formula	system	theory	remark	result
InGaZnO4 (amorphous, quench rate = 3 K/ps)	Zn atom (neighbours O at 1.94, 1.95, 2.03 and 2.09 Å; nearest metal Zn at 2.67 Å), sample 4, generated by quenching, no defect introduced	r²SCAN ΔSCF	not checked against measurements; a learned potential made the glass	Zn 2p binding energy relative to the average for zinc in the defect-free film 0.27 eV
perovskite SrHfO3 with 4 Ca for Sr in 8 formula units	one quasi-random cell, stress-free, space group Pm, pseudocubic axes a ≤ b ≤ c, single domain at 0 K and fixed strain	LDA	not checked against measurements; the perovskite cell's tilts and polarity may come from its cation order	relative permittivity εr in the a direction from the D–E chord between ±1 MV/cm 34.5; field-induced polarization along a at 1 MV/cm 2.97 μC/cm²; Wst (1 MV/cm, E ∥ a) 1.48 J/cm³